| Compound | System | Method | Remark | Effective d33 of a film clamped by its substrate, along the film normal [pm/V] |
|---|---|---|---|---|
| polar orthorhombic (Pca21) HfO2 with Sr on 6.25% of the cation sites and compensating vacancies on 3.12% of the O sites | (001) film at +2% biaxial strain, one quasi-random Hf30Sr2O62 cell, single domain, axis 1 the long one and 3 along the polarization as counted from fluorite | DFT-LDA | not checked against measurements | -5.85 |
| polar Pca2₁ phase of ZrO2 with 6.25 cat.% Y and compensating vacancies on 1.56% of O sites | (111) film, +2% biaxial strain, Zr30Y2O63 SQS cell, single domain, axis 1 = long axis, axis 3 ∥ P (fluorite reference) | DFT (PBEsol) | not checked against measurements | 1.57 |
| polar Pca2₁ phase of HfO2 with 12.5 cat.% Gd and compensating vacancies on 3.12% of O sites | (001) film, +2% biaxial strain, Hf28Gd4O62 SQS cell, single domain, axis 1 = long axis, axis 3 ∥ P (fluorite reference) | DFT (PBEsol) | not checked against measurements | -11.13 |
| polar Pca2₁ phase of Hf0.5Zr0.5O2 with 6.25 cat.% Al and compensating vacancies on 1.56% of O sites | (111) film, +1% biaxial strain, Hf15Zr15Al2O63 SQS cell, single domain, axis 1 = long axis, axis 3 ∥ P (fluorite reference) | DFT (PBEsol) | not checked against measurements | -1.79 |